Calculated properties

* InDy3S6 (Pnnm): r2SCAN shifted to the HSE06 gap (remark: 4f levels left out) calculated blueshift of the absorption onset from the bandgap 0.63 eV, photon energy at which the direct absorption coefficient reaches 10 μm⁻¹ 3.40 eV, α at 589 nm (direct transitions only) 0.21 per μm, theoretical maximum power conversion efficiency of a 0.5 μm thick solar cell from direct absorption 12.8 %
* Rb2Pb2Te3 (C2/c): r2SCAN+rVV10 E_form -0.8 eV atom⁻¹
* Bi6AuPd3Sb2 (R-3): r2SCAN+rVV10 E_form -0.2 eV atom⁻¹
* Ni2Np (Fd-3m): r2SCAN magnetization M 0.0 μB/atom; vs lab value: saturation moment per atom = 0.333 μB (cubic Laves phase (MgCu2 type), magnetization)
* HfAuB (Cmcm): r2SCAN DOS(E_F) 0.22 per eV per atom
* ZrK2H6 (Ama2): r2SCAN bulk/shear modulus ratio 1.66, longitudinal speed of sound 5.08 km s⁻¹, transverse elastic wave velocity v_t 2.94 km s⁻¹, v_m 3.26 km s⁻¹, Θ_D 411 K, amorphous limit of the lattice thermal conductivity 1.1 W m⁻¹ K⁻¹
* Bi2Ni2Sr (I4/mmm): r2SCAN E_form -0.3 eV atom⁻¹
* C12H18N2O2 (C2/c): r2SCAN+rVV10 m_e* 12.00 m0
* AuAgSe (Cc): HSE06 calculated minimum direct energy gap 2.04 eV, calculated band-gap energy (incl. SOC) 1.69 eV, calculated SOC-corrected minimum direct gap 1.97 eV
* Sc7CuCl12 (R-3): r2SCAN nearest-neighbour Cu–Sc distance 2.47 Å, nearest-neighbour Sc–Cl distance 2.57 Å
* Li3N2H4I (Cmc21): r2SCAN avg. Bader vol. (Li) 3.6 Å³, avg. Bader vol. (N) 20.4 Å³, avg. Bader vol. (H) 4.9 Å³, avg. Bader vol. (I) 54.7 Å³
* UHgCa2S6 (R3): r2SCAN+rVV10 nearest-neighbour Hg–S distance 2.48 Å, nearest-neighbour U–S distance 2.49 Å, nearest-neighbour Ca–S distance 2.77 Å